DFT results

Task: estimate the r2SCAN+rVV10 result for CrIBr2 [C2, #5] (without spin polarization).
Answer: energy relative to the FM-initialized state 2330 meV per Cr atom

Task: estimate the r2SCAN result for CrPt6Au [P4/mmm, #123] (alternating spin-up and spin-down (001) planes) (remark: doubtful).
Answer: energy relative to the FM-initialized state -68.35 meV per Cr atom

Task: estimate the r2SCAN+rVV10 result for LaCrCl2F4 [I4/mmm, #139] (without spin polarization).
Answer: energy relative to the FM-initialized state 3047 meV per Cr atom

Task: estimate the vdW-DF2 result for Cs2LiCrH6 [P-3m1, #164] (alternating spin-up and spin-down (10-10) planes) (remark: doubtful: it includes the strain energy of another functional's geometry).
Answer: energy relative to the FM-initialized state -0.21 meV per Cr atom